Calculated properties

| formula | system | method | remark | result |
|---|---|---|---|---|
| Y substituting for Zr paired with an O vacancy at the 180° domain wall on (010) in polar orthorhombic (Pca2₁) ZrO$_{2}$ | with the tetragonal pattern kept and the polar layers in register, charge +1, defect at (0, 0, 0) and (0.25, -0.25, 0.25) of the non-polar parent's cell, 3-fold O site, one defect per 54 Å² of wall, wall moving with oxygen staying in its cation tetrahedron | r2SCAN on r2SCAN+rVV10 geometries | not checked against measurements; the defect's form is only metastable; the wall slides freely from some places; uncorrected for its images' field, which can attract the wall | highest overall climb for the wall to pass the defect (easier direction) 0.471 eV; highest overall climb for the wall to pass the defect (harder direction) 0.497 eV |
| two Sc atoms substituting for Al, paired, at the 180° domain wall on (11$\bar{2}$0) in wurtzite AlN | the armchair inversion boundary, charge 0, defect at (0.333, 0.667, 0) and (-0.667, -0.333, 0) of the non-polar parent's cell, one defect per 107 Å² of wall, wall moving held flat | LDA on r2SCAN+rVV10 geometries | not checked against measurements | highest overall climb for the wall to pass the defect (easier direction) 2.055 eV; highest overall climb for the wall to pass the defect (harder direction) 2.056 eV; barrier for the same area of wall without the defect 1.946 eV |
| V_O–La_Hf defect associate at the (011) wall between head-to-tail 90° domains in polar Pca2₁ HfO$_{2}$ | a twin that exchanges b and c, by the operation (a,c,b), charge +1, defect at (0.5, 0, 0.5) and (0.25, -0.25, 0.75) of the non-polar parent's cell, 3-fold O site, one defect per 74 Å² of wall, wall moving with oxygen staying in its cation tetrahedron | PBEsol on r2SCAN+rVV10 geometries | not checked against measurements; the periodic cell distorts the wall's potential step; the wall slides freely from some places; only estimated from the clean wall's barrier; uncorrected for its images' field, which can attract the wall | highest overall climb for the wall to pass the defect (easier direction) 0.916 eV; highest overall climb for the wall to pass the defect (harder direction) 1.187 eV |
| Gd substituting for Hf paired with an O vacancy at the 180° domain wall on (010) in polar orthorhombic (Pca2₁) Hf$_{0.5}$Zr$_{0.5}$O$_{2}$ | with the tetragonal pattern kept and the polar layers in register, cations ordered in planes that alternate along c, charge +1, defect at (0, 0, 0) and (0.25, -0.25, 0.25) of the non-polar parent's cell, 3-fold O site, one defect per 53 Å² of wall, wall moving with oxygen staying in its cation tetrahedron | HSE06 on r2SCAN+rVV10 geometries | not checked against measurements; the wall slides freely from some places; a well on the path isn't counted; uncorrected for its images' field, which can attract the wall | highest overall climb for the wall to pass the defect (easier direction) 0.662 eV; highest overall climb for the wall to pass the defect (harder direction) 0.793 eV |
| Y substituting for Hf paired with an O vacancy at the 180° domain wall on (010) in polar orthorhombic (Pca2₁) HfO$_{2}$ | with the tetragonal pattern reversed and the polar layers in register, which is locally Pbca, charge +1, defect at (0, 0, 0) and (-0.25, -0.25, -0.25) of the non-polar parent's cell, 3-fold O site, one defect per 53 Å² of wall, wall moving with oxygen crossing the cation plane | PBEsol on r2SCAN+rVV10 geometries | not checked against measurements; a well on the path isn't counted; uncorrected for its images' field, which can attract the wall | highest overall climb for the wall to pass the defect (easier direction) 0.895 eV; highest overall climb for the wall to pass the defect (harder direction) 1.473 eV |
| V_Al–O_N defect pair at the 180° domain wall on the (11$\bar{2}$0) plane of wurtzite AlN | the armchair inversion boundary, charge -2, defect at (0.333, 0.667, 0) and (-0.333, 0.333, 0) of the non-polar parent's cell, one defect per 107 Å² of wall, wall moving held flat | r2SCAN+rVV10 | not checked against measurements; uncorrected for its images' field, which can attract the wall | highest overall climb for the wall to pass the defect (easier direction) 2.446 eV; highest overall climb for the wall to pass the defect (harder direction) 2.530 eV |
| V_O–Al_Hf defect associate at the (011) wall between head-to-tail 90° domains in polar Pca2₁ Hf$_{0.5}$Zr$_{0.5}$O$_{2}$ | a twin that exchanges b and c, by the operation (a,c,b), cations ordered in planes that alternate along a, charge +1, defect at (0, 0, 0) and (0.25, -0.25, -0.25) of the non-polar parent's cell, 3-fold O site, one defect per 75 Å² of wall, wall moving with oxygen staying in its cation tetrahedron | LDA on r2SCAN+rVV10 geometries | not checked against measurements; the periodic cell distorts the wall's potential step; the wall slides freely from some places; only estimated from the clean wall's barrier; uncorrected for its images' field, which can attract the wall | highest overall climb for the wall to pass the defect (easier direction) 0.795 eV; highest overall climb for the wall to pass the defect (harder direction) 0.795 eV |